When the reaction Ru(cod)(CO)3* → Ru(CO)3* + cod* on Ru(0001) precovered with 1.3 cod per nm² (1.59 nm² cell, cod: 1,5-cyclooctadiene) is calculated with harmonic transition-state theory on r2SCAN+rVV10//rev-vdW-DF2 (remark: the same calculation in rev-vdW-DF2 missed its lab check on clean surfaces' barriers; only an estimate, as no saddle converged; may be too fast, as any rise to the separated fragments isn't counted), the log10 of the reaction probability per collision from the gas (300 °C, if the layer doesn't block it) is 0.0.
We ran harmonic transition-state theory on RPBE//rev-vdW-DF2 on *MoO2I2 → *MoOI2 + *O on Mo(321) predosed with aluminum to 5.4 atoms nm⁻² (simulation cell of 1.11 nm² in the surface plane) (remark: may be too fast, as any rise to the separated fragments isn't counted) and found that its log10 of the reaction probability per collision from the gas (300 °C) is 0.0.
We ran harmonic transition-state theory on r2SCAN+rVV10//rev-vdW-DF2 on CH3CH2I* → C2H5* + I* on Rh(111) already carrying 9.9 × 10¹⁴ CO/cm² (simulation cell of 1.01 nm² in the surface plane) (remark: the same calculation in rev-vdW-DF2 missed its lab check on clean surfaces' barriers; any barrier to entering the layer is left out; the slab's lower magnetic state isn't used) and found that its log10 of the reaction probability per collision from the gas (300 °C, if the layer doesn't block it) is -2.0.
When the surface reaction CH3OH_ads → CH3_ads + OH_ads on Ir(111) with an O precoverage of 9.7 × 10¹⁴ atoms/cm² (simulation cell of 1.03 nm² in the surface plane) is calculated with harmonic transition-state theory on rev-vdW-DF2 (remark: this method missed its lab check on clean surfaces' barriers; the barrier may be too high, as the path starts above the reactants' lowest state; the layer rearranges into a higher form than its reference, and a lower one may exist; the search may have missed a lower arrangement of the layer), the log10 of the reaction probability per collision from the gas (300 °C, if the layer doesn't block it) is -18.0.
We ran harmonic transition-state theory on RPBE//rev-vdW-DF2 on the reaction Ru(dmbd)(CO)3* → Ru(CO)3* + dmbd* on Al-terminated RuAl(100) precovered with 1.9 CH3CH(CH2)CH3 per nm² (1.61 nm² cell, dmbd: 2,3-dimethylbutadiene) (remark: any barrier to entering the layer is left out; DFT didn't follow the whole path; may be too fast, as any rise to the separated fragments isn't counted) and found that its log10 of the reaction probability per collision from the gas (300 °C, if the layer doesn't block it) is -12.8.